DFT results

InGaSeS (P3m1, No. 156), under an applied pressure of 3 GPa | PBE+D3(BJ) | CBM effective mass: 0.12 m_e
zinc-blende indium arsenide (F-43m, No. 216), (110)-plane biaxial strain: +2.25%, cell clamped out of plane | GFN1-xTB (tight binding) | strain energy E_s: 9.793 meV per atom | average in-plane stress (σ_xx + σ_yy)/2 (tensile > 0): 2.361 GPa
Rb4PF (P-6m2, No. 187) | PET-MAD-S 1.6 (machine-learned potential) | ΔE_f: -0.96 eV/atom
LiInTe2 (lithium indium telluride) (R3m, No. 160) | GGA-PBEsol | cell length a: 4.507 Å | c-axis lattice parameter: 21.70 Å | volumetric mass density: 4.919 g/cm^3 | average nearest-neighbor distance: 2.702 Å; vs measured: LiInTe2 (tetragonal, I-42d): density 4.87 g/cm³
Mg4Zn3O7 (R3m) | rigid-ion Morse (force field) | minimum optical phonon frequency ω_min at the Γ point (imaginary modes negative): 76.76 cm^-1
L10 NiFe, under biaxial strain of -1.5% in the (001) plane | EAM (force field) | minimum optical phonon frequency ω_min at the Γ point (imaginary modes negative): 361.0 cm^-1
InAlN2 (R-3m), on the lattice of ScAlN2 | GGA-PBEsol | average nearest-neighbor distance: 2.094 Å | average of the 6 shortest interatomic distances from the In site: 2.236 Å
SrMn4As6 (P-1, No. 2) | GGA-PBE | maximum local spin moment: 2.850 Bohr magnetons
Li2VBiO6 (R3) | AM05 | calculated direct band gap: 0.935 eV
CuGaTe2 (copper gallium telluride) (P4/mmm, No. 123) | r²SCAN | density of states N(E) averaged over approximately E_F ± 0.2 eV: 0.456 states/eV per atom | mean Fermi velocity ⟨v_F⟩: 7.696 10⁵ m/s | ΔE relative to I-42d: 266.1 meV per atom
ScSbSe3 (R3m), at 8 GPa | PET-OMAD-S (machine-learned potential) | atomic volume: 21.1 Å3/atom
Co2Ni2Cu4Al7 (P3m1, No. 156) | MACE-MPA-0 (machine-learned potential) | ΔE_f: -0.15 eV/atom